Simulation summary

W2MoO9 (Cmmm) (+2.25% shear strain between [001] and [010]) was studied in PBEsol (remark: doubtful: the gap is so narrow that the bands may be inverted), where its average electron effective mass equals 0.22 m₀. Within PBEsol, MgCdZn2O4 (P3m1) (+2.25% strain along [11-20], no Poisson relaxation) is found to have an average electron effective mass of 0.14 m₀. Within LDA, Ga3AlAs3Sb (Pmm2) (remark: doubtful) is found to have an average electron effective mass of 0.04 m₀. In experiments on Si3N4 (amorphous), the electron mass is 0.5 m_e (film, approximate value). Within GFN1-xTB (tight binding), alpha-Si3N4 (P31c) (-1.5% strain applied along the [0001] axis) is found to have an average electron effective mass of 0.84 m₀. MgZnGe2O6 (R3) (using the MgZnSn2O6 cell parameters) was studied in LDA, where its average electron effective mass equals 0.21 m₀. Within revPBE, BaAg2SnS4 (I222) is found to have an average electron effective mass of 0.35 m₀. Pb6S5Se (P-3m1) was studied in revPBE (remark: doubtful), where its average electron effective mass equals 0.16 m₀. Within mBJ, LuAlSi2O7 (C2/c) is found to have an average electron effective mass of 0.50 m₀. Within PBEsol, Cu3In2AlO6 (C2/m) (+1.5% biaxial strain parallel to (010)) is found to have an average electron effective mass of 0.50 m₀. Within PBEsol, Ge3N4 (I-43d) is found to have an average electron effective mass of 0.21 m₀. Within WC, InAlBN3 (P3m1) is found to have an average electron effective mass of 0.24 m₀. Within PBE, Sr2ZrPbO6 (C2/m) is found to have an average electron effective mass of 0.38 m₀.